[RPBE//r2SCAN+rVV10] α-cristobalite SiO₂(101) with 4.9 Q3 silanols (single Si-OH) per nm², reaction O-SiMe3* + ZrCp(NMe2)3 → O-Zr(C5H5)(NMe2)2* + SiMe3(NMe2) (inhibitor's displacement; following O-H* + SiMe3(NMe2) → O-SiMe3* + HNMe2; the grafted Si is bonded to one O of the surface), 1.63 nm² cell (remark: not checked against measurements; a lower path may exist): barrier height referenced to the adsorbed state = 2.77 eV, transition-state energy relative to the separated reactants = 3.29 eV, ΔE‡_rev (adsorbed products) = 0.66 eV
[HSE06-D3(BJ)//r2SCAN+rVV10] Si(111), with one H on each top Si atom, etch step (*Si)GeH(OH)2 → *Si(OH) + GeH(OH)(g) (GeH(OH) leaving), 1.15 nm² cell (remark: r2SCAN+rVV10 missed its lab check on barriers): activation energy Ea = 1.26 eV, largest forward energy span between any two states of the reaction profile, including desorption = 1.31 eV